Relaxed structures from a DFT study of randomly placed interstitial B atoms in RuAl (Pm-3m); 6.1 per 100 lattice sites

They can include metastable forms, forms that only their symmetry keeps from distorting, and reference structures, such as a clean host or a free molecule. Many lattices were held, and may come from another functional. Learned potentials proposed many of the starting structures, and made any amorphous part.

A periodic cell (106 Al, 13 B and 106 Ru atoms), relaxed in PBEsol with the lattice free:
225
Lattice="0.0107 -11.9906 6.1483 3.0021 -5.9901 -12.2809 15.0036 2.9841 3.0739" pbc="T T T"
Al 4.475 -7.412 -10.768
Ru 6.004 -8.92 -9.273
Ru 5.983 -5.92 -9.298
Ru 9.082 -5.895 -9.302
Ru 3.004 -8.893 -9.213
Ru 2.978 -5.978 -9.244
Ru 12.008 -5.942 -9.202
Al 7.573 -10.418 -8.163
Al 7.57 -7.409 -8.155
Al 4.526 -7.422 -7.775
Al 4.482 -4.456 -7.802
Al 7.548 -4.469 -7.761
Al 10.506 -7.452 -7.731
Al 13.474 -7.482 -7.655
Al 10.478 -4.467 -7.692
Al 13.498 -4.509 -7.677
Al 16.505 -4.492 -7.711
Al 4.607 -10.466 -7.648
Al 4.558 -13.506 -7.204
Ru 6.103 -6.02 -6.303
Ru 8.983 -11.892 -6.203
Ru 12.036 -11.933 -6.195
B 7.557 -10.47 -6.18
Ru 6.133 -8.981 -6.211
Ru 11.895 -9.008 -6.184
Ru 2.936 -6.089 -6.169
Ru 11.905 -5.967 -6.183
Ru 11.978 -3.066 -6.157
Ru 15.021 -3.063 -6.223
Ru 2.913 -3.018 -6.238
Ru 6.066 -2.991 -6.219
Ru 2.971 -15.011 -6.103
Ru 6.078 -15.016 -6.104
Ru 3.08 -11.968 -6.084
Ru 6.104 -11.891 -6.07
Ru 8.966 -8.97 -6.14
Ru 15.039 -8.955 -6.092
Ru 3.168 -8.912 -6.133
B 7.544 -7.463 -6.135
Ru 14.991 -6.051 -6.098
Ru 8.969 -6.034 -6.139
Ru 8.946 -3.058 -6.083
Al 10.532 -13.494 -5.071
Al 4.505 -4.496 -5.129
Al 13.532 -1.5 -5.089
B 3.023 -7.506 -4.66
B 14.977 -7.519 -4.66
Al 1.451 -4.53 -4.714
Al 13.418 -4.502 -4.669
Al 16.469 -4.501 -4.652
Al 16.484 -1.531 -4.705
Al 4.486 -16.461 -4.629
Al 7.542 -16.483 -4.634
Al 7.538 -13.495 -4.61
Al 13.517 -13.458 -4.628
Al 10.519 -10.504 -4.597
Al 13.428 -10.468 -4.61
Al 5.02 -7.462 -4.603
Al 12.991 -7.505 -4.593
Al 16.975 -7.498 -4.648
Al 7.497 -4.521 -4.565
Al 10.475 -4.497 -4.581
Al 10.472 -1.565 -4.566
Al 4.509 -13.524 -4.54
Al 4.556 -10.49 -4.55
Al 16.535 -10.495 -4.54
Al 10.424 -7.472 -4.542
Al 7.516 -10.488 -4.213
Al 7.618 -7.505 -4.095
Ru 2.98 -8.956 -3.156
Ru 14.938 -8.965 -3.171
Ru 3.115 -6.057 -3.215
Ru 14.843 -6.033 -3.217
Ru 14.892 -2.986 -3.168
Ru 2.975 -14.956 -3.104
Ru 6.054 -14.982 -3.096
Ru 12.011 -14.962 -3.083
Ru 14.994 -14.983 -3.095
Ru 9.089 -14.94 -3.102
B 10.589 -13.537 -3.071
Ru 9.111 -12.083 -3.061
Ru 11.972 -12.036 -3.061
Ru 2.938 -11.895 -3.055
Ru 14.975 -11.949 -3.083
B 4.528 -4.518 -3.116
Ru 3.076 -3.082 -3.137
B 13.443 -1.521 -3.086
Ru 5.966 -12.047 -3.044
Ru 11.938 -9.058 -2.998
Ru 9.098 -9.03 -2.955
Ru 11.92 -5.957 -3.005
Ru 9.041 -5.944 -2.952
Ru 5.979 -3.061 -3.047
Ru 9.003 -3.023 -3.028
Ru 12.006 -2.983 -3.039
Ru 5.976 -8.995 -2.925
Ru 6.005 -5.925 -2.934
Al 16.466 -7.444 -2.003
Al 1.527 -4.597 -2.025
Al 7.548 -10.588 -1.8
Al 4.486 -13.54 -1.555
Al 7.548 -13.516 -1.553
Al 13.517 -13.486 -1.582
Al 16.486 -13.499 -1.556
Al 16.51 -10.462 -1.58
Al 1.511 -7.519 -1.607
Al 16.026 -4.552 -1.637
Al 4.491 -10.563 -1.499
Al 13.488 -10.481 -1.526
Al 4.519 -7.481 -1.491
Al 13.435 -7.522 -1.528
Al 7.562 -4.453 -1.455
Al 13.374 -4.528 -1.5
Al 10.514 -1.56 -1.453
Al 1.47 -1.511 -1.523
Al 4.47 -1.534 -1.488
Al 7.563 -1.528 -1.477
Al 10.502 -10.521 -1.442
Al 7.557 -7.512 -1.419
Al 10.512 -7.497 -1.442
Al 10.491 -4.488 -1.436
Al 10.45 -13.484 -1.073
Al 1.503 -10.564 -1.069
Al 4.611 -4.4 -1.119
Al 13.442 -1.603 -1.067
Ru 15.037 -11.927 -0.08
Ru 2.953 -5.907 -0.102
Ru 3.013 -12.116 0.022
Ru 6.073 -12.019 -0.019
Ru 11.982 -11.932 0.029
Ru 15.027 -8.961 -0.008
B 16.497 -7.483 -0.001
Ru 15.006 -6.094 0.014
Ru 6.098 -5.995 0.014
B 1.462 -4.428 -0.043
Ru 14.956 -3.116 0.014
Ru 2.92 -2.999 0.033
Ru 2.979 -0.011 -0.017
Ru 6.018 -0.001 -0.01
Ru 9.05 -0.003 0.022
Ru 15.036 -0.018 0.025
Ru 8.929 -11.946 0.144
Ru 8.929 -9.074 0.087
Ru 3.121 -8.992 0.05
Ru 5.99 -9.03 0.114
Ru 11.99 -9.003 0.059
Ru 9.025 -6.023 0.063
Ru 12.004 -6.02 0.054
Ru 11.938 -3.057 0.117
Ru 9.021 -2.994 0.063
Ru 6.081 -2.914 0.068
Ru 11.936 -0.02 0.111
B 7.434 -10.487 0.151
Al 1.492 -7.474 1.084
Al 1.494 -13.555 1.528
Al 4.537 -13.628 1.5
Al 13.509 -10.501 1.524
Al 16.481 -10.508 1.501
Al 4.512 -7.034 1.495
Al 7.565 -4.51 1.546
Al 4.552 -4.393 1.51
Al 4.508 -1.433 1.469
Al 7.58 -1.427 1.532
Al 13.491 1.486 1.546
Al 7.514 -13.535 1.603
Al 4.522 -11.021 1.614
Al 1.516 -10.547 1.598
Al 10.505 -10.487 1.602
B 4.52 -9.025 1.579
Al 7.558 -7.505 1.601
Al 10.521 -7.507 1.584
Al 13.472 -7.527 1.575
Al 10.477 -4.507 1.591
Al 13.473 -4.511 1.564
Al 10.488 -1.503 1.613
Al 13.463 -1.485 1.597
Al 10.505 1.512 1.557
Al 1.475 -4.463 1.943
Al 7.551 -10.549 2.126
Ru 11.993 -12.088 3.03
Ru 14.968 -12.102 2.987
Ru 3.026 -8.991 3.036
Ru 14.983 -5.973 3.024
Ru 6.111 -2.943 2.962
Ru 15.028 -2.913 3.01
Ru 2.944 -12.105 3.12
Ru 5.903 -8.982 3.074
B 1.557 -7.539 3.082
Ru 0.06 -6.098 3.06
Ru 2.959 -6.055 3.112
Ru 6.076 -5.999 3.062
Ru 9.036 -6 3.093
Ru 11.98 -5.945 3.064
Ru 9.01 -2.974 3.088
Ru 12.013 -2.976 3.116
Ru 12.001 0.006 3.111
Ru 15.023 -0.023 3.086
Ru 6.018 -12.137 3.201
Ru 9.095 -12.074 3.179
Ru 14.927 -9.093 3.174
Ru 9.085 -8.965 3.168
Ru 12.062 -9.029 3.166
Al 7.524 -4.487 4.539
Al 13.478 -10.992 4.62
Al 4.483 -10.566 4.611
Al 1.516 -10.51 4.641
Al 10.545 -10.538 4.634
Al 4.515 -7.475 4.639
Al 7.538 -7.493 4.56
Al 10.561 -7.432 4.639
Al 10.508 -4.448 4.603
Al 13.502 -4.415 4.592
Al 13.51 -1.483 4.623
Al 7.542 -10.521 4.708
B 13.494 -9.008 4.659
Al 13.491 -7.023 4.655
Ru 5.982 -9.006 6.063
Ru 9.104 -9.016 6.096
Ru 12.057 -8.988 6.113
Ru 14.953 -9 6.106
Ru 15.115 -5.952 6.216
Ru 11.992 -5.896 6.208
Al 7.556 -10.454 7.604
Al 13.489 -7.48 7.699
Ru 14.99 -9.004 9.182

A periodic cell (106 Al, 13 B and 106 Ru atoms), relaxed in PBEsol with the lattice free:
225
Lattice="-3.0724 6.0828 -12.053 3.0649 -12.1197 -6.0018 -15.1396 -2.973 -0.0215" pbc="T T T"
Al -13.645 -7.59 -16.628
Al -10.621 -7.577 -16.61
Al -7.563 -7.54 -16.58
Al -4.563 -7.492 -16.595
Al -7.588 -4.541 -16.55
Al -1.537 -4.571 -16.514
Al -4.5 -4.521 -16.514
Ru -12.158 -6.094 -15.19
Ru -12.131 -2.965 -15.179
Ru -12.097 -9.08 -15.108
Ru -9.095 -9.044 -15.082
Ru -15.086 -6.077 -15.139
Ru -9.099 -6.127 -15.138
Ru -6.028 -6.089 -15.092
Ru 0.009 -6.141 -15.075
Ru -15.105 -2.953 -15.105
Ru -9.048 -2.929 -15.07
Ru -3.034 -6.023 -15.027
Ru -6.155 -3.063 -15.037
Ru -3.063 -2.971 -14.971
Ru -3.093 -0.03 -14.903
Al -10.638 -4.559 -14.057
Al -13.517 -4.541 -13.657
Al -7.778 -0.984 -13.666
Al -10.752 1.14 -13.68
Al -13.568 -10.559 -13.567
Al -13.591 -7.601 -13.622
Al -10.621 -7.583 -13.607
Al -7.572 -5.013 -13.575
Al -4.563 -4.582 -13.557
Al -1.472 -4.557 -13.568
B -7.634 -3.004 -13.627
Al -1.047 -1.562 -13.56
Al -13.556 -1.508 -13.604
Al -10.66 -1.487 -13.645
B -3.075 -1.52 -13.557
Al -5.094 -1.421 -13.58
Al -7.703 1.681 -13.628
Al -10.546 -10.529 -13.525
Al -7.585 -7.629 -13.546
Al -4.552 -7.52 -13.511
Al -1.551 -7.528 -13.526
Al -16.593 -1.567 -13.525
Al -4.677 1.566 -13.545
Ru 0.03 -9.134 -12.114
Ru -12.099 -9.046 -12.064
Ru -15 -6.092 -12.102
Ru 0.013 -6.089 -12.078
Ru -12.034 -6.021 -12.097
B -10.563 -4.55 -12.067
Ru -6.255 -3.153 -12.084
Ru -11.959 -3.083 -12.089
Ru -14.914 -2.998 -12.094
Ru -9.079 -3.018 -12.097
Ru -3.066 -2.922 -12.057
Ru -9.245 0.139 -12.082
Ru -6.266 0.19 -12.113
Ru -15.209 3.054 -12.136
Ru -12.143 3.082 -12.127
Ru -9.234 3.155 -12.147
Ru -6.204 3.163 -12.107
Ru -9.099 -9.034 -12.02
Ru -6.046 -9.03 -12.018
Ru -3.055 -9 -11.973
Ru -9.182 -6.055 -12.028
Ru -6.019 -6.121 -12.005
Ru -3.023 -5.981 -12.02
Ru -15.007 0 -12.034
Ru -12.164 -0.013 -12.047
Ru -3.158 -0.042 -11.955
Ru -3.139 2.915 -11.944
Al -5.124 -1.417 -10.734
Al -13.659 -10.511 -10.589
Al -7.542 -10.529 -10.574
Al -4.525 -10.547 -10.558
Al -13.624 -7.567 -10.584
Al -13.469 -4.561 -10.589
Al -1.456 -4.559 -10.587
B -7.685 -3.018 -10.581
Al -16.155 -1.499 -10.556
Al -1.019 -1.546 -10.583
Al -7.822 -1.004 -10.553
Al -16.644 1.517 -10.559
Al -13.606 1.578 -10.575
Al -10.691 1.604 -10.559
Al -7.775 1.703 -10.586
Al -5.074 1.674 -10.556
Al -4.637 4.587 -10.552
Al -10.593 -10.52 -10.511
Al -10.598 -7.606 -10.529
Al -7.568 -7.641 -10.514
Al -4.475 -7.525 -10.497
Al -1.495 -7.515 -10.541
Al -7.557 -5.019 -10.45
Al -4.546 -4.554 -10.531
Al -13.481 -1.505 -10.502
B -3.072 -1.506 -10.534
Al -10.628 -1.424 -10.549
B -3.045 1.534 -10.528
Al -10.543 -4.608 -10.072
Ru -6.017 -12.057 -9.106
Ru -12.211 -12.015 -9.098
Ru -2.917 -9.088 -9.066
Ru -12.198 -9.006 -9.074
Ru -5.999 -9.045 -9.082
Ru -15.101 -6.09 -9.053
Ru -6.182 -3.004 -9.149
Ru -9.03 -2.942 -9.074
Ru -2.925 -2.916 -9.146
Ru -6.277 0.135 -9.064
Ru -2.817 0.097 -9.108
Ru -9.169 3.103 -9.06
Ru -8.989 -12 -9.023
Ru -9.082 -9.108 -8.966
Ru 0.007 -9.05 -9.043
Ru -12.075 -6.164 -9.022
Ru -0.03 -6.051 -9.016
Ru -3.036 -5.964 -8.955
Ru -14.974 -3.001 -9.043
Ru -12.009 -2.948 -9.011
Ru -15.03 0.109 -9.043
Ru -12.103 0.071 -9.024
Ru -9.239 0.139 -8.977
Ru -3.112 2.941 -9.024
Ru -6.226 3.178 -9.04
Ru -9.056 -6.179 -8.921
Ru -5.947 -6.094 -8.927
Al -4.607 -1.33 -8.107
Al -13.515 -4.574 -7.938
Al -4.526 -3.992 -7.571
Al -5.039 1.659 -7.557
Al -10.654 -13.105 -7.547
B -9.092 -10.591 -7.538
Al -7.098 -10.555 -7.515
Al -11.097 -10.462 -7.503
Al -4.441 -10.535 -7.491
Al -1.429 -10.544 -7.48
Al -4.437 -7.965 -7.509
Al -10.641 -7.588 -7.472
Al -7.497 -7.598 -7.473
Al -1.493 -7.555 -7.483
Al -13.668 -7.55 -7.488
Al 1.4 -7.538 -7.481
B -4.485 -5.978 -7.479
Al -7.587 -4.512 -7.508
Al -1.464 -4.506 -7.485
Al -16.152 -1.469 -7.523
Al -1.367 -1.523 -7.52
Al -13.514 -1.447 -7.498
Al -10.62 -1.448 -7.476
Al -7.642 -1.433 -7.512
B -3.025 1.528 -7.523
Al -10.669 1.611 -7.486
Al -7.708 1.624 -7.506
Al 1.504 -10.531 -7.45
Al -10.583 -4.524 -7.439
Ru -9.029 -12.026 -6.054
Ru -9.072 -9.122 -6.087
Ru -5.987 -5.969 -6.077
B -4.529 -1.448 -6.094
Ru -3.022 0.035 -6.144
Ru 0.061 -12.079 -5.998
Ru -2.943 -12.016 -5.96
Ru -12.208 -8.982 -5.956
Ru -9.075 -6.05 -6.042
Ru -12.177 -5.97 -5.995
Ru -3.036 -5.975 -6.045
B -13.604 -4.493 -5.953
Ru -12.153 -3.038 -5.965
Ru -9.093 -2.977 -6.031
Ru 0.051 -2.961 -5.951
Ru -6.046 -2.879 -6.018
Ru -3.018 -2.846 -5.998
Ru -6.008 -0.021 -6.03
Ru -15.094 0.093 -5.988
Ru -12.124 0.057 -5.983
Ru -9.096 0.062 -6.032
Ru -12.192 -12.05 -5.935
Ru -6.012 -12.095 -5.95
Ru -2.938 -9.094 -5.918
Ru -5.999 -9.046 -5.932
Ru 0.013 -9.049 -5.935
Ru -0.037 -6.017 -5.93
Ru -15.049 -3.031 -5.927
Al -7.536 -10.578 -4.583
Al -10.593 -7.563 -4.599
Al -7.566 -7.533 -4.579
Al -4.486 -7.51 -4.552
Al -7.633 -4.476 -4.579
Al -4.549 -4.418 -4.551
Al -10.583 -1.457 -4.55
Al -4.504 1.558 -4.56
Al -10.598 -10.561 -4.549
Al -1.518 -7.532 -4.472
Al -10.598 -4.503 -4.513
Al -1.517 -4.476 -4.508
Al -13.616 -1.412 -4.489
Al -7.602 -1.438 -4.526
Al -1.532 1.54 -4.544
Al -13.662 -7.516 -4.448
Al 1.499 -7.548 -4.433
Al -1.479 -1.485 -4.412
Al -4.542 -1.453 -4.094
Al -13.624 -4.52 -3.962
Ru -6.102 -5.968 -3.196
Ru -9.146 -6.092 -3.126
Ru -3.067 -5.934 -3.1
Ru -12.031 -6.117 -2.989
Ru -9.082 -2.976 -2.987
Ru -6.183 -2.982 -2.984
Ru -3.027 -2.997 -2.979
Ru -2.97 0.094 -2.993
Ru -6.034 0.169 -3.049
Ru -0.052 -3.121 -2.896
Ru -15.134 -2.857 -2.928
Ru -12.095 -2.889 -2.936
Al -10.566 -4.545 -1.544
B -13.616 -2.991 -1.532
B -7.634 -2.967 -1.522
Al -1.546 -1.486 -1.498
Al -10.553 -1.422 -1.504
Al -4.566 -1.385 -1.477
Al -7.527 -0.994 -1.532
Al -13.577 -5.007 -1.36
Ru -15.08 -3.055 -0.065

A periodic cell (106 Al, 13 B and 106 Ru atoms), relaxed in PBEsol with the lattice free:
225
Lattice="0.0125 -6.0536 12.1036 -9.0513 9.1038 6.0542 -12.0377 -9.0693 -3.0328" pbc="T T T"
Al -11.013 -7.501 -1.605
Al -13.644 -7.562 -1.521
Ru -8.934 -6.034 -0.082
Ru -12.099 -9.048 -0.031
Ru -15.097 -6.018 -0.019
Ru -12.17 -5.938 -0.024
Ru -9.026 -3.055 -0.003
Ru -6.018 -2.984 0.057
Al -10.614 -7.441 1.05
Al -10.556 -4.526 1.449
Al -13.612 -7.453 1.516
Al -16.561 -4.489 1.484
Al -13.622 -4.493 1.513
Al -7.496 -4.503 1.486
Al -13.54 -1.515 1.466
Al -10.566 -1.533 1.513
Al -4.513 -1.477 1.543
Al -4.57 1.528 1.504
Al -4.429 -4.527 1.588
Al -7.486 -1.531 1.553
Al -1.533 -1.457 1.553
Ru -9.021 -6.126 2.9
Ru -9.025 -3.039 2.91
Ru -15.156 -2.869 2.937
Ru -12.032 -12.016 2.954
Ru -9.059 -9.009 3.043
B -10.5 -7.51 3.034
Ru -15.117 -6.006 3.013
Ru -6.036 -6.022 2.972
Ru -5.928 -3.062 2.988
Ru -18.025 -2.849 3.013
B -16.593 -1.378 2.993
Ru -15.063 -0.008 2.966
Ru -12.041 0.002 3.026
Ru -3.112 0.076 3.024
Ru -9.121 3.132 3.007
Ru -6.013 3.107 2.991
Ru -11.966 -8.934 3.078
Ru -11.989 -6.019 3.08
Ru -12.082 -3.094 3.058
Ru -2.945 -2.978 3.136
Ru -8.981 0.001 3.085
Ru -6.073 0.02 3.106
Ru -18.04 0.081 3.092
Al -13.542 -10.579 4.518
Al -13.619 -7.571 4.537
Al -7.518 -7.569 4.496
Al -10.045 -4.57 4.452
Al -7.429 -4.592 4.512
B -12.045 -4.545 4.532
Al -16.639 -4.393 4.545
Al -14.029 -4.391 4.483
Al -7.482 -1.938 4.459
Al -10.516 -1.506 4.489
Al -13.564 -1.447 4.517
Al -10.528 1.538 4.539
Al -4.567 1.581 4.548
Al -7.562 2.039 4.543
Al -10.479 -10.585 4.567
Al -4.506 -4.505 4.552
B -1.477 -3 4.567
Al -4.518 -1.501 4.564
Al -19.63 -1.445 4.554
Al -1.572 -1.012 4.595
B -7.526 0.044 4.563
Al -13.431 1.541 4.575
B -18.061 1.573 4.555
Al -16.063 1.579 4.562
Al -10.587 4.603 4.597
Al -7.553 4.664 4.571
Al -10.517 -7.646 5.025
Al -16.59 -1.413 4.979
Al -13.5 4.59 5.014
Ru -12.055 -3.008 5.922
Ru -15.141 -9.15 6.037
Ru -12.158 -6.028 6.012
Ru -8.993 -2.995 6.037
Ru -8.983 0.006 5.989
Ru -6.059 0.015 6.018
Ru -18.106 0.134 6.023
Ru -11.98 -12.062 6.076
Ru -12.068 -9.182 6.057
Ru -8.933 -9.135 6.111
Ru -8.941 -6.114 6.075
Ru -6.096 -6.083 6.077
Ru -15.03 -5.978 6.07
Ru -6.001 -3.052 6.056
Ru -2.94 -3.083 6.056
Ru -18.164 -2.941 6.093
Ru -15.109 -2.907 6.093
Ru -14.967 0.049 6.141
Ru -11.997 -0.01 6.053
Ru -3.1 0.063 6.131
Ru -11.969 3.016 6.116
Ru -9.102 3.135 6.094
Ru -6.007 3.169 6.075
Ru -9.063 6.127 6.089
Ru -12.021 6.157 6.147
Ru -15.008 3.067 6.163
Al -10.525 -4.546 7.084
Al -7.52 1.557 7.443
Al -13.601 -10.678 7.542
Al -16.621 -7.091 7.522
B -13.575 -6.05 7.532
B -2.994 -4.579 7.532
Al -16.628 -4.419 7.54
Al -4.547 -1.583 7.529
Al -10.531 -1.525 7.51
Al -7.526 -1.533 7.533
Al -7.557 4.661 7.54
Al -10.482 -10.588 7.597
Al -13.553 -8.037 7.575
Al -10.504 -7.66 7.645
Al -7.514 -7.628 7.613
Al -4.539 -7.562 7.578
Al -7.607 -4.56 7.579
Al -1.007 -4.551 7.566
Al -13.585 -4.069 7.553
Al -19.591 -1.399 7.565
Al -16.6 -1.435 7.648
Al -13.527 -1.442 7.573
Al -16.516 1.504 7.562
Al -13.491 1.524 7.598
Al -10.526 1.475 7.564
Al -4.568 1.584 7.57
Al -10.562 4.637 7.593
Al -4.979 -4.617 7.653
Ru -9.016 3.052 8.947
Ru -12.094 -12.048 9.005
Ru -15.189 -9.136 9.008
Ru -14.977 -5.995 9.023
Ru -12.058 -6.049 8.956
Ru -3.018 -6.038 9.032
Ru -11.913 -3.094 9.035
Ru -2.992 -3.141 8.959
Ru -9.052 -0.077 8.988
Ru -5.97 -0.063 9.049
Ru -12.015 3.035 9.038
Ru -6.048 3.159 8.988
Ru -8.978 -12.168 9.136
Ru -12.018 -9.125 9.12
Ru -8.983 -9.118 9.11
Ru -5.934 -9.147 9.079
Ru -18.125 -6.035 9.114
Ru -9.114 -6.046 9.124
B -10.526 -4.6 9.073
Ru -9.086 -3.103 9.077
Ru -6.159 -3.06 9.083
Ru -18.11 -2.967 9.075
Ru -15.149 -3.008 9.073
Ru -12.069 -0.053 9.135
Ru -14.998 0.022 9.146
Ru -9.097 6.107 9.147
Ru -6.119 -6.155 9.155
Al -7.535 1.512 10.077
Al -13.588 -10.594 10.515
Al -16.546 -7.522 10.516
Al -13.522 -1.985 10.511
B -4.553 -0.02 10.533
Al -10.47 1.464 10.502
Al -10.521 -10.6 10.587
Al -7.432 -10.573 10.599
Al -13.529 -7.581 10.554
Al -10.529 -7.603 10.628
Al -7.535 -7.621 10.642
Al -4.514 -7.569 10.626
Al -13.478 -4.587 10.583
Al -4.571 -4.644 10.6
Al -19.499 -4.458 10.628
Al -16.596 -4.504 10.569
Al -1.525 -4.549 10.594
Al -4.541 -2.012 10.559
Al -16.584 -1.502 10.596
Al -10.494 -1.52 10.611
Al -7.564 -1.528 10.578
B -13.514 0.006 10.599
Al -13.569 1.989 10.593
Al -10.473 4.114 10.573
Al -7.546 4.563 10.584
Al -7.555 -4.581 10.651
Al -10.425 -4.595 11.064
Ru -15.014 -9.105 11.986
Ru -14.994 -5.996 12.005
Ru -6.023 0.042 12.015
Ru -15.025 0.077 12.01
Ru -12.015 0.107 12.033
Ru -12.054 -9.093 12.094
Ru -12.048 -6.104 12.122
Ru -3.03 -6.059 12.099
Ru -0.049 -6.086 12.067
Ru -18.056 -5.954 12.127
Ru -15.095 -3.095 12.081
Ru -11.975 -3.06 12.125
Ru -6.091 -3.063 12.143
Ru -3.016 -3.096 12.098
Ru -8.956 0.067 12.099
B -7.457 1.486 12.08
Ru -8.916 2.938 12.098
Ru -8.968 -6.132 12.214
Ru -6.039 -6.066 12.154
Ru -18.042 -2.993 12.15
Ru -8.986 -2.962 12.179
Ru -11.991 3.066 12.199
Al -16.503 -7.557 13.112
Al -13.548 -1.496 13.135
Al -19.582 -4.482 13.634
Al -16.534 -4.522 13.607
Al -13.497 -4.545 13.596
Al -16.519 -1.511 13.623
Al -7.536 -1.471 13.637
Al -4.53 -1.548 13.582
Al -10.555 -1.447 13.585
Al -10.515 -4.561 13.704
Al -7.539 -4.52 13.678
Al -10.499 1.533 13.658
Al -7.552 1.539 14.076
Ru -14.939 -2.948 15.064
Ru -12.065 -2.936 15.139
B -13.499 -1.469 15.125
Ru -12.083 0.013 15.117
Ru -6.02 -0.047 15.098
Ru -9.102 -0.006 15.186
Ru -9.039 3.049 15.243
Al -10.59 1.529 16.649
Al -7.53 1.541 16.705
